DFT results

## ordered Mg0.25Cd0.25Zn0.5O in P3m1, no. 156, P3m1 ordering, 30% unlike pairs
SevenNet-0 (machine-learned potential) results
bulk modulus: 114 GPa

## ordered Mg0.5Cd0.5Ni2O4 in F-43m, no. 216
PET-OMat-S (machine-learned potential) results
volume: 11.0 Å³ per atom